Computed values

- alpha-quartz SiO2 (P3221), C on Si's site next to S on O's site, charge -1, spin 1/2, about C1 symmetry, nucleus: Si with 4 O at 1.60 to 1.62 Å, 2.71 Å from the atom with the most spin: r2SCAN on HSE06 geometries (remark: a lower, rearranged state exists) spin-up minus spin-down electron count in the atom's Voronoi cell 0.006 electrons
- 4H-carborundum, (C$_{Si}$–B$_{Si}$) defect complex, 4H polytype, charge 0, spin 1/2, on the quasi-cubic site of Si and the quasi-cubic site of Si, about C1 symmetry, nucleus: Si with 4 C at 1.88 to 1.92 Å, 4.31 Å from the atom with the most spin: r2SCAN on HSE06 geometries spin-up minus spin-down electron count in the atom's Voronoi cell 0.013 electrons
- α-aluminium oxide (R$\bar{3}$c, rhombohedral), substitutional vanadium impurity at the aluminum site, charge -1, spin 3/2, about C3 symmetry, nucleus: V with 6 O at 2.03 to 2.08 Å, part of the defect and with the most spin: PBEsol on HSE06 geometries spin-up minus spin-down electron count in the atom's Voronoi cell 2.570 electrons
- monoclinic hafnium dioxide (P2$_{1}$/c, monoclinic), (F$_{i}$–Ti$_{Hf}$) defect complex, charge -2, spin 1/2, about C1 symmetry, nucleus: Hf with 7 O at 2.01 to 2.32 Å, 3.72 Å from the atom with the most spin: DD-PBE0 on HSE06 geometries spin-up minus spin-down electron count in the atom's Voronoi cell 0.004 electrons
- hexagonal lanthanum(III) oxide (P$\bar{3}$m1, trigonal), (Y$_{La}$–Y$_{La}$) defect complex, charge +1, spin 1/2, about Cs symmetry, nucleus: La with 7 O at 2.36 to 2.69 Å, 2.64 Å from the atom with the most spin: r2SCAN on HSE06 geometries spin-up minus spin-down electron count in the atom's Voronoi cell -0.006 electrons
- zircon-type hafnium(IV) silicate, (H$_{i}$–Y$_{Hf}$) defect complex, charge +1, spin 1/2, about C1 symmetry, nucleus: Hf with 8 O at 2.05 to 2.30 Å, 2.18 Å from the atom with the most spin: DD-PBE0 on HSE06 geometries spin-up minus spin-down electron count in the atom's Voronoi cell -0.013 electrons
- diamond-cubic germanium, (V$_{Ge}$–Ga$_{Ge}$) defect complex, at the measured lattice, charge -2, spin 1/2, about Cs symmetry, nucleus: Ge with 4 Ge at 2.45 to 2.47 Å, 4.3 Å from the atom with the most spin, mean of 2 alike: PBEsol on HSE06 geometries (remark: probably depends on the cell's size; sensitive to the k-mesh) spin-up minus spin-down electron count in the atom's Voronoi cell 0.028 electrons
- beta-trisilicon tetranitride, (P$_{Si}$–Hf$_{Si}$) defect complex, charge 0, spin 1/2, about C1 symmetry, nucleus: P with 4 N at 1.57 to 1.67 Å, part of the defect, 3.07 Å from the atom with the most spin: DD-PBE0 on HSE06 geometries (remark: this charge is never the stable one) spin-up minus spin-down electron count in the atom's Voronoi cell 0.024 electrons
- antiferrodistortive strontium titanium oxide, point defect Os$_{Ti}$, charge +2, spin 1, about C1 symmetry, nucleus: Os with 6 O at 1.87 to 1.96 Å, part of the defect and with the most spin: PBEsol on HSE06 geometries (remark: some of the distortion may be the host's own) spin-up minus spin-down electron count in the atom's Voronoi cell 1.039 electrons
- diamond cubic Si (Fd-3m), Zn on Si's site next to interstitial Cr, charge -1, spin 5/2, about C3v symmetry, nucleus: Si with 4 Si at 2.36 Å, 4.59 Å from the atom with the most spin, mean of 3 alike: DD-PBE0 on HSE06 geometries spin-up minus spin-down electron count in the atom's Voronoi cell 0.011 electrons
- zinc-blende SiGe (F-43m), interstitial W, an ordered alloy, charge +1, spin 1/2, about C3v symmetry, nucleus: Ge with 4 Si at 2.40 Å, 4.92 Å from the atom with the most spin: r2SCAN on HSE06 geometries (remark: sensitive to the k-mesh) spin-up minus spin-down electron count in the atom's Voronoi cell 0.057 electrons
- wurtzite AlN (P63mc), Ca on Al's site next to Zr on Al's site, charge -1, spin 1/2, about Cs symmetry, nucleus: Zr with 5 N at 2.07 to 2.73 Å, part of the defect and with the most spin: HSE06 hybrid DFT spin-up minus spin-down electron count in the atom's Voronoi cell 0.538 electrons, l = 0 projected spin population in the atom's PAW sphere 0.039 electrons, local p-channel spin population (PAW-sphere projection) -0.003 electrons, d-projected spin magnetization within the atom's PAW sphere 0.371 electrons, N$_{f}$↑ − N$_{f}$↓ in the atom's PAW sphere 0.001 electrons
- ordered Hf$_{0.5}$Zr$_{0.5}$O$_{2}$ (Pc, monoclinic), point defect Y$_{Zr}$, polar orthorhombic phase, Hf and Zr in alternate (001) planes, charge +1, spin 1, about C1 symmetry, nucleus: Hf with 7 O at 2.05 to 2.22 Å, 3.69 Å from the atom with the most spin: HSE06 hybrid DFT (remark: a lower, rearranged state exists) spin-up minus spin-down electron count in the atom's Voronoi cell -0.019 electrons, l = 0 projected spin population in the atom's PAW sphere -0.001 electrons, local p-channel spin population (PAW-sphere projection) -0.001 electrons, d-projected spin magnetization within the atom's PAW sphere -0.019 electrons
- zinc-blende gallium monophosphide, (H$_{i}$–Si$_{Ga}$) defect complex, charge +1, spin 1/2, about C3v symmetry, nucleus: Si with 1 H at 1.63 Å and 3 P at 2.24 Å, part of the defect, 3.25 Å from the atom with the most spin: DD-PBE0 on HSE06 geometries (remark: this charge is never the stable one) spin-up minus spin-down electron count in the atom's Voronoi cell 0.209 electrons
- tetragonal rutile tin(IV) oxide, point defect Bi$_{Sn}$, charge 0, spin 1/2, about D2h symmetry, nucleus: Sn with 6 O at 2.06 to 2.07 Å, 4.75 Å from the atom with the most spin, mean of 4 alike: r2SCAN on HSE06 geometries spin-up minus spin-down electron count in the atom's Voronoi cell 0.001 electrons
- orthorhombic disilicon dinitride oxide (Si$_{2}$N$_{2}$O) (Cmc2$_{1}$, orthorhombic), (N$_{O}$–C$_{N}$) defect complex, charge -1, spin 1/2, about C1 symmetry, nucleus: Si with 3 N at 1.62 to 1.76 Å and 1 C at 1.82 Å, 1.82 Å from the atom with the most spin: HSE06 hybrid DFT spin-up minus spin-down electron count in the atom's Voronoi cell -0.001 electrons, l = 0 projected spin population in the atom's PAW sphere -0.003 electrons, local p-channel spin population (PAW-sphere projection) -0.008 electrons, d-projected spin magnetization within the atom's PAW sphere 0.003 electrons